{"formula": "polar orthorhombic (Pca21) HfO2 with Y on 6.25% of the cation sites and compensating vacancies on 1.56% of the O sites", "case": "(001) film at -2% biaxial strain, one quasi-random Hf30Y2O63 cell, lowest unconstrained path found for polarization reversal in 32 formula units", "xc": "r²SCAN+rVV10", "saddle-point volume per cation site [Å3]": 32.72, "theoretical bandgap energy (at the transition state) [eV]": 3.99}